Calculations on Co3NiSi2 (Pm) with DFT-r2SCAN yield a total magnetic moment per atom of 0.4 μB per atom. With WC, we obtain for the (1 1 1) surface plane of Fe (iron) (#229) (12.7 Å film) a total magnetic moment per atom of 2.0 μB per atom. With revPBE, we obtain for the (11-20) surface of FeCo3 (P-6m2) (3.7 Å film) a total magnetic moment per atom of 2.1 μB per atom. Calculations on CoAl2 (#164) with DFT-PBEsol yield a total magnetic moment per atom of 0.1 μB per atom.